Calculated properties

When a MgSr₂S₃(101̄0) slab (P3̄m1) (d_slab = 10.5 Å) is calculated with DFT-r2SCAN, the valence band maximum below the vacuum level is 4.5 eV. We ran DFT-r2SCAN on a Ni₃Co₄Ir(112̄0) slab (P3m1) (d_slab = 5.1 Å) and found that its E_surf is 2.5 J/m2. We ran vdW-DF-cx on a Sr₄Ba₅(100) slab (I4/mmm) (d_slab = 7.2 Å) (remark: doubtful: it includes the strain energy of another functional's geometry) and found that its E_surf is 0.7 J/m2. When an In₃NiRh₂Mg₃(101̄0) slab (P6̄2m) (d_slab = 6.5 Å) is calculated with DFT-r2SCAN, the work function Φ is 4.1 eV.